Computed values

Calculations on α-Ga2O3 (space group R-3c) (+1% uniaxial strain along [0001]) with HSE06@PBE yield a calculated direct band gap of 4.557 eV. Experimentally, unstrained Ga2O3 (α (corundum), R-3c) has a smallest direct gap of 5.3 eV.
With PBEsol+D3, we obtain for ordered Ga₀.₂Al₀.₈Sb (space group #44) (remark: doubtful: it includes the strain energy of another functional's geometry) a formation energy of -0.11 eV atom⁻¹.
Calculations on ordered Al₀.₅In₀.₅N (space group #6) (Pm ordered phase, 44% dissimilar pairs) with PBEsol+D3 (remark: doubtful: it includes the strain energy of another functional's geometry) yield a formation energy of -0.70 eV atom⁻¹.
With PBE, we obtain for BaSrTiZrO6 (space group F-43m) an average volume per atom of 13.7 Å³/atom.